DFT (r2SCAN) run on SrPdCd2 [Cmcm], neutral Sr vacancy, Sr-rich finished: E_f = 2.52 eV